Computed values

According to rigid-ion Morse (force field), CaSrZr2O6 (P4/mmm) has a bulk modulus of 184 GPa.
At the PET-OMat-S (machine-learned potential) level, L10 PdFe shows a formation energy of -0.06 eV/atom.
According to PET-OMat-S (machine-learned potential), MoAl5 (R-3c) has a formation energy of -0.24 eV/atom.
According to PW91, MgZnAl4O8 (F-43m) has a volume of 9.8 Å³/atom.
At the DFT-LDA level, ordered Sn0.5Ge0.5O (P4/nmm) (+1.5% biaxial strain in the (001) plane) shows an energy relative to the unstrained cell of 4.709 meV/atom and a mean in-plane stress, positive in tension of 3.277 GPa.
According to DFT (PBE), Ba2TiSnO6 (Pmm2) (-1% biaxial strain in the (001) plane) has a volume of 13.8 Å³/atom.
According to r2SCAN meta-GGA, Na2TaNbO6 (Fm-3m) (-1% uniaxial strain along [110]) has a calculated band gap of 2.36 eV.
According to DFT (PBE), smithsonite (ZnCO3) (-3% biaxial strain in the (10-10) plane) (remark: doubtful) has a strain normal to the (10-10) plane of 2.407 %.
According to DFT (PBE), Sr2TlAsI2 (P-6m2) (+1.5% biaxial strain in the (0001) plane) has an energy relative to the unstrained cell of 2.380 meV/atom and a mean in-plane stress, positive in tension of 0.685 GPa.
At the r2SCAN meta-GGA level, Ti6AlSiC4 (P-6m2) (+3% biaxial strain in the (0001) plane, other dimensions held) (remark: doubtful: the average over energy may be far from the value at the Fermi level itself, and can even change the other way) shows a density of states within about 0.4 eV of the Fermi level of 0.314 states/eV per atom.
At the DFT (PBE) level, BaAl2ZrO6 (R32) shows a density of 5.603 g/cm³, a mean distance to the nearest neighbour of 2.017 Å, a lattice constant a of 5.401 Å, a lattice constant c of 13.32 Å and a mean distance from the Ba site to its 3 nearest neighbours of 2.517 Å.
According to LAK, Si2CGe (P3m1) (-2.4% uniaxial strain along [0001]) has a density of states within about 0.2 eV of the Fermi level of 0.109 states/eV per atom, an energy relative to the unstrained cell of 9.293 meV/atom and a uniaxial stress, positive in tension of -8.005 GPa.